{"formula": "K2LaTh5O11N", "sg": "P-3m1", "case": "(01-11) surface", "xc": "HSE06, as a correction to r2SCAN", "remark": "a learned potential puts a cut that couldn't be used 0.15 J/m² lower", "HSE06 ionisation potential (IP) for the lowest-energy facet [eV]": 4.62, "E_vac − EC (HSE06) [eV]": 0.61}
{"formula": "orthorhombic CuCdSCl", "sg": "Pmmn", "case": "(001) surface", "xc": "HSE06, as a correction to r2SCAN+rVV10", "remark": "the crystal distorts in a learned potential", "HSE06 ionisation potential (IP) for the lowest-energy facet [eV]": 6.06, "E_vac − EC (HSE06) [eV]": 4.82}
{"formula": "orthorhombic thallium tetrathiophosphate", "sg": "Pnma", "case": "(010) surface", "xc": "HSE06, with the vacuum from r2SCAN+rVV10", "HSE06 ionisation potential (IP) for the lowest-energy facet [eV]": 5.24}
{"formula": "orthorhombic AcAsS", "sg": "Pnma", "case": "(001) surface", "xc": "HSE06, as a correction to r2SCAN+rVV10", "remark": "about 1.4 eV less on a face of like energy", "HSE06 ionisation potential (IP) for the lowest-energy facet [eV]": 5.22, "E_vac − EC (HSE06) [eV]": 4.23}
{"formula": "wurtzite CuCl", "sg": "P63mc", "case": "(10-10) surface", "xc": "HSE06, as a correction to r2SCAN+rVV10", "remark": "a learned potential puts a cut that couldn't be used 0.13 J/m² lower", "HSE06 ionisation potential (IP) for the lowest-energy facet [eV]": 6.32, "E_vac − EC (HSE06) [eV]": 3.83}
{"formula": "monoclinic Sr4AsI5", "sg": "P2/m", "case": "(001) surface", "xc": "HSE06, as a correction to r2SCAN+rVV10", "HSE06 ionisation potential (IP) for the lowest-energy facet [eV]": 5.71, "E_vac − EC (HSE06) [eV]": 3.32}
{"formula": "monoclinic BaH2S4", "sg": "P21", "case": "(100) surface", "xc": "HSE06, as a correction to r2SCAN+rVV10", "remark": "about 0.6 eV more on a face of like energy", "HSE06 ionisation potential (IP) for the lowest-energy facet [eV]": 5.14, "E_vac − EC (HSE06) [eV]": 2.68}
{"formula": "orthorhombic HgZn2S3", "sg": "Cmc21", "case": "(110) surface", "xc": "HSE06, as a correction to r2SCAN+rVV10", "HSE06 ionisation potential (IP) for the lowest-energy facet [eV]": 6.45, "E_vac − EC (HSE06) [eV]": 4.16}
{"formula": "tetragonal NaAcOTe", "sg": "P4/nmm", "case": "(001) surface", "xc": "HSE06, as a correction to r2SCAN+rVV10", "HSE06 ionisation potential (IP) for the lowest-energy facet [eV]": 3.96, "E_vac − EC (HSE06) [eV]": 0.78}
{"formula": "triclinic Ge2As2S6ClF", "sg": "P-1", "case": "(001) surface", "xc": "HSE06, as a correction to r2SCAN+rVV10", "remark": "the crystal distorts in a learned potential", "HSE06 ionisation potential (IP) for the lowest-energy facet [eV]": 6.63, "E_vac − EC (HSE06) [eV]": 3.30}
{"formula": "monoclinic HgSO3F2", "sg": "P21/c", "case": "(100) surface", "xc": "HSE06, as a correction to r2SCAN+rVV10", "HSE06 ionisation potential (IP) for the lowest-energy facet [eV]": 9.33, "E_vac − EC (HSE06) [eV]": 5.91}
{"formula": "trigonal MgWMoN4H2", "sg": "P3m1", "case": "(0001) surface", "xc": "HSE06, as a correction to r2SCAN+rVV10", "HSE06 ionisation potential (IP) for the lowest-energy facet [eV]": 2.10, "E_vac − EC (HSE06) [eV]": 0.69}